Simulation summary

| crystal | symmetry | method | result |
|---|---|---|---|
| Hf2 In2 N1 | R-3m, rhombohedral | r²SCAN | density 10.71 g/cm³; energy above competing phases 93 meV/atom; cohesive energy 5.30 eV/atom; states at Fermi level 0.54 per eV per atom |
| Cs1 Rb1 Si2 | C2/c, monoclinic | HSE | calculated band gap 1.89 eV |